First-principles data

Calculations on the (10-10) surface of lutetium monosulfide in P63/mmc, no. 194 (d_slab = 18.8 Å) with vdW-DF2 (remark: doubtful: it includes the strain energy of another functional's geometry) yield a specific surface energy of 0.8 J m⁻².
Calculations on osbornite (titanium(III) nitride) with r2SCAN meta-GGA (remark: doubtful: it includes the strain energy of another functional's geometry) yield an E_f of -1.9 eV atom⁻¹. As measured, it has a formation enthalpy of -336 kJ/mol (NaCl type, 298 K).